rev-vdW-DF2 run on H₂O on Ni/Si-terminated NiSi(111) with 13.0 preadsorbed O atoms/nm², 1.16 nm² cell (remark: this method missed its lab check on clean surfaces; the surface itself rearranges; the layer rearranges into a lower form than its reference; the layer has a lower arrangement that the search missed; may include a further rebuilding of the surface) finished: E_ads (negative if bound) = -1.09 eV, ΔΔE_ads vs. clean surface (positive = weaker binding) = -0.50 eV
r2SCAN+rVV10 run on N₂H₄ on GaN(0001), top Ga atoms three-quarters OH-terminated and one-quarter H₂O-terminated, coverage 0.95 per nm², intact (remark: not checked against measurements; the slab has an unscreened polarization field; the surface is metastable, as it has a lower form; at best metastable, as a reacted form is lower in r2SCAN+rVV10) finished: adsorption energy E_ads (negative = exothermic) = -0.85 eV